We ran r2SCAN+rVV10 on YbMn2Sb2 in P-3m1, no. 164 and found that its Mn–Sb nearest-neighbor distance is 2.71 Å and its Yb–Sb nearest-neighbor distance is 3.14 Å.
We ran r2SCAN+rVV10 on ordered Rb1.5Na0.5MgBr4 in P-3m1, no. 164 and found that its Mg–Br nearest-neighbor distance is 2.42 Å, its Na–Br nearest-neighbor distance is 2.84 Å and its Rb–Br nearest-neighbor distance is 3.25 Å.